With DD-r2SCAN, we obtain for Ni on Al's site in wurtzite AlN (P63mc) (net spin 3 μB at charge 0 and 2 μB at charge -1) (remark: such values missed their lab check) a relaxation energy (charge 0, from the geometry of charge -1) of 0.72 eV, a Huang Rhys factor (charge 0, from the geometry of charge -1) of 8.6, an effective phonon energy (charge 0, along the 0/-1 configuration coordinate) of 76 meV, a relaxation energy (charge -1, from the geometry of charge 0) of 0.74 eV, a Huang Rhys factor (charge -1, from the geometry of charge 0) of 9.1 and an effective phonon energy (charge -1, along the 0/-1 configuration coordinate) of 74 meV. Calculations on Co replacing Zr in monoclinic zirconium dioxide (P2$_{1}$/c, No. 14) (spin-polarized, total moment 4 μB at charge state -1 and 3 μB at charge state -2) with HSE06 (remark: such values missed their lab check) yield a relaxation energy (charge -1, from the geometry of charge -2) of 0.95 eV, a Huang Rhys factor (charge -1, from the geometry of charge -2) of 19, an effective phonon energy (charge -1, along the -1/-2 configuration coordinate) of 42 meV, a relaxation energy (charge -2, from the geometry of charge -1) of 1.02 eV, a Huang Rhys factor (charge -2, from the geometry of charge -1) of 22 and an effective phonon energy (charge -2, along the -1/-2 configuration coordinate) of 40 meV. Calculations on Hg replacing Si in zinc-blende Si$_{0.5}$Ge$_{0.5}$ (F$\bar{4}$3m, No. 216) (alloy with ordered site occupancy, spin-only moment 3 μ_B at charge state +1, 2 μ_B at charge state 0) with DD-r2SCAN (remark: the spin is unsure; such values missed their lab check) yield a relaxation energy (charge +1, from the geometry of charge 0) of 0.07 eV, a Huang Rhys factor (charge +1, from the geometry of charge 0) of 4.2, an effective phonon energy (charge +1, along the +1/0 configuration coordinate) of 17 meV, a relaxation energy (charge 0, from the geometry of charge +1) of 0.06 eV, a Huang Rhys factor (charge 0, from the geometry of charge +1) of 3.7 and an effective phonon energy (charge 0, along the +1/0 configuration coordinate) of 17 meV. Calculations on a Ti–vacancy defect pair (Ti$_{Si}$–V$_{C}$) in 4H-silicon carbide (P6$_{3}$mc, No. 186) (hexagonal C site plus cubic (k) Si site, M(q = 0) = 0 μ_B, M(q = -1) = 1 μ_B) with HISS (remark: the spin is unsure; a lower electronic state was found; such values missed their lab check) yield a relaxation energy (charge 0, from the geometry of charge -1) of 0.52 eV, a Huang Rhys factor (charge 0, from the geometry of charge -1) of 10, an effective phonon energy (charge 0, along the 0/-1 configuration coordinate) of 45 meV, a relaxation energy (charge -1, from the geometry of charge 0) of 0.52 eV, a Huang Rhys factor (charge -1, from the geometry of charge 0) of 9.9 and an effective phonon energy (charge -1, along the 0/-1 configuration coordinate) of 47 meV. Calculations on interstitial H next to interstitial O in alpha-quartz SiO2 (P3221) (net spin 1 μB at charge 0 and 0 μB at charge -1, in a metastable form at charge 0) with HISS (remark: such values missed their lab check) yield a relaxation energy (charge 0, from the geometry of charge -1) of 2.26 eV and a relaxation energy (charge -1, from the geometry of charge 0) of 3.10 eV. Calculations on an In–vacancy defect pair (In$_{Hf}$–V$_{O}$) in monoclinic hafnia (O site surrounded by 3 Hf atoms averaging 2.08 Å away, m$_{tot}$(q = -1) = 0 μB, m$_{tot}$(q = -2) = 1 μB) with HSE06 (remark: from an extrapolated curve; such values missed their lab check) yield a relaxation energy (charge -2, from the geometry of charge -1) of 0.79 eV and a Huang Rhys factor (charge -2, from the geometry of charge -1) of 21. With HSE06, we obtain for Rh replacing Zn in zincite (zinc(II) oxide) (spin-polarized, total moment 1 μB at charge state +2 and 2 μB at charge state +1) (remark: such values missed their lab check) a relaxation energy (charge +2, from the geometry of charge +1) of 0.94 eV, a Huang Rhys factor (charge +2, from the geometry of charge +1) of 25, an effective phonon energy (charge +2, along the +2/+1 configuration coordinate) of 33 meV, a relaxation energy (charge +1, from the geometry of charge +2) of 1.05 eV, a Huang Rhys factor (charge +1, from the geometry of charge +2) of 28 and an effective phonon energy (charge +1, along the +2/+1 configuration coordinate) of 33 meV. With r²SCAN, we obtain for an Ag–H defect pair (Ag$_{Si}$–H$_{i}$) in silicon-I (spin-polarized, total moment 2 μB at charge state 0 and 1 μB at charge state -1) (remark: the spin is unsure; such values missed their lab check) a relaxation energy (charge 0, from the geometry of charge -1) of 0.12 eV, a Huang Rhys factor (charge 0, from the geometry of charge -1) of 7.8, an effective phonon energy (charge 0, along the 0/-1 configuration coordinate) of 15 meV, a relaxation energy (charge -1, from the geometry of charge 0) of 0.09 eV, a Huang Rhys factor (charge -1, from the geometry of charge 0) of 6.1 and an effective phonon energy (charge -1, along the 0/-1 configuration coordinate) of 14 meV.